DFT results

low-density a-InGaZnO4 (ρ = 4.75 g/cm³), H atom (neighbours Ga at 1.64 Å (which has 3 O), In at 1.97 Å (4 O); nearest O at 2.59 and 2.71 Å) at an O vacancy holding two H (charge +2; as one H on metal and a hydroxyl; the missing O was bonded to 2 In and 1 Ga; nearest metals Ga at 1.7 Å, In at 2.0 Å, In at 2.4 Å, Ga at 3.3 Å and Zn at 3.8 Å) by r²SCAN (remark: such values missed their lab check, which had only other elements; a learned potential made the glass) -> quadrupole coupling C_Q of ²H 0.082 MHz, field-gradient asymmetry η 0.02
clean Ru(0001) surface, reaction Hf(NMe2)4 → C8H23HfN4* + H* (by C-H scission; Hf(NMe2)4 = tetrakis(dimethylamido)hafnium) at a full inhibitor layer of acetic acid (bound by AcOH → C2H3O2* + ½ H2; 7.6 per nm²), cell footprint 1.57 nm² by optB88-vdW//r2SCAN+rVV10 (remark: not checked against measurements; a higher saddle may lie on the way; the inhibitors move aside, over an unknown barrier) -> transition-state energy (relative to the separated reactants) 2.21 eV, activation barrier (from the adsorbed state) 2.98 eV, shift of the transition-state energy by the inhibitor (inhibited less uninhibited surface, each at its best site) 4.93 eV
EtCp adlayer on Co/Si-terminated CoSi(100), 1.17 nm² of surface per periodic cell by optB88-vdW//rev-vdW-DF2 (remark: not checked against measurements) -> mean formation energy per adsorbate (0.9 per nm², against CH4(g) and H2(g)) 5.55 eV, mean formation energy per adsorbate (1.7 per nm², against CH4(g) and H2(g)) 5.54 eV, mean formation energy per adsorbate (2.6 per nm², against CH4(g) and H2(g)) 5.92 eV, mean formation energy per adsorbate (3.4 per nm², against CH4(g) and H2(g)) 6.05 eV, mean formation energy per adsorbate (4.3 per nm², against CH4(g) and H2(g)) 6.43 eV, mean formation energy per adsorbate (5.1 per nm², against CH4(g) and H2(g)) 6.74 eV
H interstitial in amorphous In-Zn-O (In:Zn = 1:5), 150-atom cell, configuration 4 by r²SCAN (remark: a learned potential made the glass; the activation energy is too high, to judge by measurements) -> long-range migration barrier from the deepest site (charge +1) 1.10 eV
isolated Sb⁰–Pb⁰ atom pair, lowest-lying state found, classical elastic scattering, repulsive part of the interaction, vs. relative kinetic energy by scalar-relativistic MP2 (remark: not checked against measurements) -> momentum-transfer cross section (at 100 eV) 5.96 Å², momentum-transfer cross section (at 300 eV) 3.97 Å²
amorphous Si3N4 with 4.3 NH2 and 4.3 NH per nm², reaction Ru(dmbd)(CO)3 → Ru(dmbd)(CO)2* + CO (Ru(dmbd)(CO)3 = tricarbonyl(2,3-dimethylbutadiene)ruthenium) at a full inhibitor layer of acetic acid (bound by AcOH + NH2* → C2H3O2* + NH3; 4.3 per nm²), less one molecule per cell,, 1.16 nm² cell, gas at 10 Pa by transition-state theory on HSE06-D3(BJ)//r2SCAN+rVV10 (remark: not checked against measurements; an unconfirmed saddle; its edge-sharing tetrahedra may be unusually reactive; one patch of a glass that a learned potential made; the separated products may be too high; the slab has a lower form; with estimated vibrations) -> log10 of the net rate per site in s⁻¹, ignoring competing reactions (150 °C) -17.3, log10 of the net rate per site in s⁻¹, ignoring competing reactions (250 °C) -14.1, log10 of the net rate per site in s⁻¹, ignoring competing reactions (350 °C) -11.9
non-crystalline SiO2 with 4.1 surface OH per nm², reaction O-H* + O-BCl2* → (O)2BCl* + HCl (later ligand exchange; following O-H* + BCl3 → O-BCl2* + HCl; the grafted B is bonded to one O and one OH of the surface), cell cross-section 1.45 nm² parallel to the surface by transition-state theory on RPBE//r2SCAN+rVV10 (remark: r2SCAN+rVV10 missed its lab check on barriers; one patch of a glass that a learned potential made) -> log10 of the rate constant of crossing the barrier in s⁻¹ (100 °C) 5.9, log10 of the rate constant of crossing the barrier in s⁻¹ (200 °C) 7.4, log10 of the rate constant of crossing the barrier in s⁻¹ (300 °C) 8.4, log10 of the rate constant of crossing the barrier in s⁻¹ (400 °C) 9.1
H-terminated Si(100)-(2×1), one H per surface dimer atom, reaction Si-H* + HfCp2Cl2 → Si-Hf(C5H5)Cl2* + CpH (HfCp2Cl2 = dichlorobis(cyclopentadienyl)hafnium), 1.18 nm² surface unit cell, gas-phase pressure of 10 Pa by transition-state theory on r2SCAN+rVV10 (remark: this method missed its lab check on sticking probabilities; with estimated vibrations) -> log10 of the prefactor of the reaction from the adsorbed state in s⁻¹ (250 °C) 12.1, log10 of the rate constant of the reaction from the adsorbed state in s⁻¹ (250 °C) -8.4
single Al adatom on uncoated RuAl(110) by transition-state theory on rev-vdW-DF2 (remark: the same calculation in r2SCAN+rVV10 missed its lab check on barriers) -> rate per path of hopping in the second easiest direction (25 °C) 0.00041 s⁻¹, rate per path of hopping in the second easiest direction (100 °C) 0.77 s⁻¹, rate per path of hopping in the second easiest direction (250 °C) 4200 s⁻¹, rate per path of hopping in the second easiest direction (400 °C) 490000 s⁻¹
gaseous ZrCl4(NH3)⁻, doublet, anion of: amminetetrachlorozirconium by ωB97X-D3(BJ) -> largest Cl-Zr-N angle 171 degrees
4H-SiC, Zr atom occupying a C lattice site (Zr_C), polytype 4H, site C(k), defect charge +2, Zr off-site after relaxation by GGA-PBEsol (remark: from a small supercell, whose images affect the defect strongly) -> distance from Zr to Si (the nearest Si among the neighbors of Zr and of its starting site) 2.34 Å, stretching force constant between Zr and Si (the nearest Si among the neighbors of Zr and of its starting site) 16.8 eV/Å², distance from Zr to C (the nearest C among the neighbors of Zr and of its starting site) 2.35 Å, stretching force constant between Zr and C (the nearest C among the neighbors of Zr and of its starting site) 6.9 eV/Å², distance from Zr to Si (the 2nd nearest Si among the neighbors of Zr and of its starting site) 2.36 Å, stretching force constant between Zr and Si (the 2nd nearest Si among the neighbors of Zr and of its starting site) 13.3 eV/Å²
a free-standing (001) film of 6 cation layers cut from polar orthorhombic (Pca21) Hf0.5Zr0.5O2, polar axis c, Hf and Zr in alternate planes, at -3% biaxial strain, with 1 × (OH⁻ added on the positive face and H⁺ added on the negative face) per 25 Å² cell by one-shot HSE06 on r2SCAN+rVV10 orbitals and geometries (remark: this method missed its lab check; sensitive to the arrangement of H; the k-mesh can miss a band edge) -> ionisation energy (from the bulk band edge, polarization's positive face) 7.43 eV, ionisation energy (from the bulk band edge, polarization's negative face) 8.06 eV
InP in F-43m, [100] tensile test under a steady hydrostatic tensile preload of 2 GPa, otherwise free to deform, stress and strain zeroed after preloading by RPBE -> true tensile stress (at 1% tensile strain) 0.54 GPa, true tensile stress (at 2.5% tensile strain) 1.38 GPa, true tensile stress (at 5% tensile strain) 2.82 GPa, true tensile stress (at 7.5% tensile strain) 4.30 GPa, true tensile stress (at 10% tensile strain) 5.78 GPa, true tensile stress (at 12.5% tensile strain) 7.22 GPa
a free-standing (110) film of 4 cation layers cut from rutile (P42/mnm) SnO2, 2×1 cell, with 2 × (O replaced by NH) on each face per 43 Å² cell by one-shot HSE06 on r2SCAN+rVV10 orbitals and geometries (remark: not checked against measurements; sensitive to the arrangement of H; the k-mesh can miss a band edge) -> ionisation energy (mean of both faces) 6.68 eV
intermediate state in Si-Ge bond cleavage by HCl(aq) in SiGe modeled as the cluster SiH2(GeH3)-GeH3, 3 further explicit waters, etchant at 1 mol/L, its parts already together, direct path with no adduct; at this point: with the bond broken and a new group on the center by B3LYP-D4/C-PCM -> Si-Ge distance (bond to the leaving group) 3.773 Å, Si-Cl distance (new bond) 2.131 Å, angle between the new bond and the bond to the leaving group 161 degrees
Ge(100)-(2×1):H, one H per surface dimer atom, reaction Ge-H* + SiMe3(NMe2) → Ge-NMe2* + SiHMe3 (ligand's swap with surface hydrogen), cell cross-section 1.28 nm² parallel to the surface by ωB97M-V//r2SCAN+rVV10 (remark: not checked against measurements) -> adsorption energy before reaction (negative if bound) -0.51 eV, reaction energy (from the separated reactants to the separated products) 0.37 eV, reaction energy (from the separated reactants to the adsorbed products, before desorption) -0.01 eV, desorption energy of the gaseous product 0.38 eV
complexation equilibrium [PdCl3(H2O)]⁻(aq) + Cl⁻(aq) ⇌ [PdCl4]²⁻(aq) + H2O by r2SCAN-D4/SMD//B3LYP-D4 with no outer waters (remark: the same calculation in ωB97M-V/SMD missed its lab check; the method's mean absolute error on like measurements is 8.8 log units) -> log10 of the binding constant at 25 °C 5.3
N(CH3)2_ads + NH3_ads → HN(CH3)2_ads + NH2_ads over Mo(321) by rev-vdW-DF2 (remark: this method missed its lab check) -> activation barrier from the separately adsorbed reactants 0.88 eV
Al3Ni in Pnma, missing Al atom (V_Al), 4c sublattice of Al by LAK + defect scattering theory (remark: not checked against measurements) -> residual resistivity in the dilute limit (averaged over directions) 28.3 μΩ cm per at.%
clean monoclinic HfO2(-111), ordered monolayer of the sulfonic acid C8H18O3S (R-SO3H → RSO3* + H*, R = octyl, H* on a surface anion), packing density 4.58 molecules/nm², 2 per supercell by r2SCAN+rVV10 on rev-vdW-DF2 geometries (remark: not checked against measurements) -> reaction energy per molecule (from the uncoated surface and the gas, negative if favourable) -3.17 eV
sinoite (Si2N2O), Fe atom occupying a Si lattice site (Fe_Si), charge -1, spin 5/2, about C1 symmetry, nucleus: Si with 1 O at 1.63 Å and 3 N at 1.67 to 1.74 Å, 2.98 Å from the atom with the most spin, mean of 2 alike by DD-PBE0 on HSE06 geometries (remark: the isotropic part lacks core polarization) -> isotropic ²⁹Si hyperfine coupling a -2.79 MHz, axial ²⁹Si hyperfine coupling b (A∥ = a + 2b) -0.57 MHz
monoclinic ZrO2 in P21/c, N in an interstitial position (N_i), charge -2, spin 1/2, about C1 symmetry, nucleus: O with 4 Zr at 2.14 to 2.28 Å, 2.89 Å from the atom with the most spin by r2SCAN on HSE06 geometries (remark: this charge is never the stable one) -> quadrupole coupling eQVzz/h of ¹⁷O -0.74 MHz, net spin on the atom (in its Voronoi cell) 0.008 electrons
gaseous RuCl2(OH), name: dichloro(hydroxo)ruthenium by B2GP-PLYP-D3(BJ)//ωB97X-D3(BJ) (remark: not checked against measurements; an electronic state is unsure) -> anion vertical detachment energy 3.66 eV
tetragonal HfO2 (P42/nmc) doped with nitrogen on 9.38% of the anion sites, charge-balanced by oxygen vacancies on 4.69% of the O sites, Hf32O55N6 supercell, zero stress by r2SCAN+rVV10 (remark: not checked against measurements) -> shortest edge of the pseudocubic cell 5.049 Å, middle edge of the pseudocubic cell 5.063 Å, longest edge of the pseudocubic cell 5.115 Å